PbCN2 (Pnma, orthorhombic), boron-on-carbon substitution / r2SCAN+rVV10, against HSE06's band edges / trap depth of the deepest defect level, relative to the nearest band edge 0.44 eV / acceptor transition level of the dopant relative to the valence-band maximum 0.44 eV
KCo4Sb12 (Im-3) / r2SCAN+rVV10 / heat of formation -0.19 eV atom⁻¹
Na2MgBr2Cl2 (Cmmm), (201) surface / r2SCAN+rVV10 / ionization potential 6.95 eV
Zr2Si (I4/mcm, tetragonal), (001) surface / r2SCAN / surface energy 2.12 J m⁻²